Simulation summary

| Crystal | System | Functional | Shortest bond from adsorbate O to surface Ru [Å] | Shortest bond from adsorbate H to surface Ru [Å] | Largest change in C-H bond length on adsorption [Å] | Largest change in C-O bond length on adsorption [Å] | Largest change in O-H bond length on adsorption [Å] |
|---|---|---|---|---|---|---|---|
| ethanol on the clean Ru(10-10) surface | coverage 1.09 per nm², intact | r2SCAN+rVV10 | 2.21 | 2.05 | 0.030 | 0.019 | 0.011 |